Simulation summary

Task: estimate the PBEsol ΔSCF on r2SCAN+rVV10 geometries result for a C atom (in C9H17N2O3Zr; bonded to H, 2 C and Zr; one of 5 alike) of the adsorbed product of the step O-Zr(C5H5)(NMe2)2* + O3 → O-Zr(C5H5)(NMe2)(NMeCH2-OOOH)* (earlier: ZrCp(NMe2)3 binds at O-H and loses NMe2 as HNMe2) on (101) face of alpha-cristobalite SiO₂ carrying 4.9 hydroxyls per square nanometre as single silanols (at a coverage of 0.61/nm²) (remark: not checked against measurements; the product may have lower forms).
Answer: core-level C 1s binding-energy shift (relative to C bonded to H, 2 C and Zr in gaseous ZrCp(NMe2)3) 0.61 eV

Task: estimate the RPBE ΔSCF on r2SCAN+rVV10 geometries result for a C atom (in C6H14N; bonded to H, N and 2 C; one of 2 alike) of the adsorbed product of the step SiH3(NiPr2) → SiH3* + NiPr2* on clean Ru(0001) surface (at a coverage of 0.99/nm²) (remark: not checked against measurements; the product may have lower forms).
Answer: core-level C 1s binding-energy shift (relative to C bonded to H, N and 2 C in gaseous SiH3(NiPr2), after adding the adsorbate-free surface's work function) -1.23 eV

Task: estimate the PBEsol ΔSCF on r2SCAN+rVV10 geometries result for a C atom (in C13H17Hf; bonded to 3 H and Hf) of the adsorbed product of the step O-H* + Hf(MeCp)2Me(OMe) → O-Hf(MeCp)2Me* + MeOH on hydroxylated monoclinic HfO₂(1̄11) surface (2.3 terminal OH/nm², 2.3 bridging OH/nm²) (at a coverage of 0.76/nm²) (remark: not checked against measurements; the product may have lower forms).
Answer: core-level C 1s binding-energy shift (relative to C bonded to 3 H and Hf in gaseous Hf(MeCp)2Me(OMe)) -0.18 eV

Q: What does r2SCAN ΔSCF on r2SCAN+rVV10 geometries give for a C atom (in C2F3O2; bonded to 3 F and C) of the adsorbed product of the step OH* + CF3COOH → O2CCF3* + H2O on hydroxylated MgO(111), with 13.1 bridging OH per nm² (coverage 1.09 per nm²) (remark: not checked against measurements; the product may have lower forms; less sure, as electrons probably drifted into a level that the hole pulls down)?
A: The C 1s binding energy minus that of C bonded to 3 F and C in gaseous CF₃COOH is -3.16 eV and the final-state contribution to the C 1s core-level shift relative to C bonded to 3 F and C in gas-phase CF₃COOH is -1.19 eV.

Q: What does PBEsol ΔSCF on r2SCAN+rVV10 geometries give for a C atom (bonded to 2 H, C and S) of intact adsorbed EtSH on bare GaAs (110) substrate (at a coverage of 0.74/nm²) (remark: not checked against measurements; less sure, as electrons probably drifted into a level that the hole pulls down)?
A: The core-level C 1s binding-energy shift (relative to C bonded to 2 H, C and S in gaseous EtSH) is -0.88 eV.

Task: estimate the HSE06 ΔSCF on r2SCAN+rVV10 geometries result for a C atom (in C3H9OSi; bonded to 3 H and O) of reacted SiMe3(OMe) (split into C3H9OSi (on Al and O) and CH3 (on Al)) on clean α-Al₂O₃(0001) surface (at a coverage of 0.73/nm²) (remark: not checked against measurements; other products may be lower).
Answer: core-level C 1s binding-energy shift (relative to C bonded to 3 H and O in gaseous SiMe3(OMe)) 0.13 eV

Q: What does HSE06 ΔSCF on r2SCAN+rVV10 geometries give for a C atom (in C2H3O2; bonded to 2 O and C) of reacted acetic acid (split into C2H3O2 (on Zr) and H (on O)) on bare monoclinic-phase ZrO₂ (1̄11) substrate (at a coverage of 0.75/nm²) (remark: not checked against measurements; other products may be lower; less sure, as electrons probably drifted into a level that the hole pulls down)?
A: The C 1s binding energy minus that of C bonded to 2 O and C in gaseous AcOH is -1.26 eV.

Task: estimate the RPBE ΔSCF on r2SCAN+rVV10 geometries result for a C atom (bonded to H and 2 C, and to Ir of the surface; C-C 1.48 to 1.52 Å, C-surface Ir 2.12 Å; one of 3 alike) of intact adsorbed CpH on clean Ir(111) surface (at a coverage of 0.98/nm²) (remark: not checked against measurements).
Answer: core-level C 1s binding-energy shift (relative to C bonded to H and 2 C in gaseous CpH, 1.35 and 1.46 Å from its heavy neighbours, after adding the adsorbate-free surface's work function) -1.22 eV